We ran PBE0-D3(BJ) on the gas-phase reaction SnH → Sn + H (remark: spin-orbit coupling is treated only roughly) and found that its Sn-H distance to the leaving ligand in the reactant is 1.779 Å, its total Wiberg-Mayer bond order to the leaving ligand is 0.98, its relaxed force constant of the bond that breaks is 173 N/m, its Bader charge on the leaving ligand in the reactant is -0.43 e and its electronic dissociation energy to unrelaxed fragments is 253 kJ/mol. We ran PBE0-D3(BJ) on the gas-phase reaction SnH3(NEt2) → SnH2(NEt2) + H and found that its Sn-H distance to the leaving ligand in the reactant is 1.719 Å, its total Wiberg-Mayer bond order to the leaving ligand is 0.91, its relaxed force constant of the bond that breaks is 208 N/m, its Bader charge on the leaving ligand in the reactant is -0.36 e and its electronic dissociation energy to unrelaxed fragments is 304 kJ/mol. We ran PBE0-D3(BJ) on the gas-phase reaction SnH3 → SnH2 + H and found that its Sn-H distance to the leaving ligand in the reactant is 1.716 Å, its total Wiberg-Mayer bond order to the leaving ligand is 0.96, its relaxed force constant of the bond that breaks is 209 N/m, its Bader charge on the leaving ligand in the reactant is -0.34 e and its electronic dissociation energy to unrelaxed fragments is 241 kJ/mol. We ran PBE0-D3(BJ) on the gas-phase reaction SnH2Br2 → SnHBr2 + H and found that its Sn-H distance to the leaving ligand in the reactant is 1.699 Å, its total Wiberg-Mayer bond order to the leaving ligand is 0.90, its relaxed force constant of the bond that breaks is 228 N/m, its Bader charge on the leaving ligand in the reactant is -0.29 e and its electronic dissociation energy to unrelaxed fragments is 297 kJ/mol.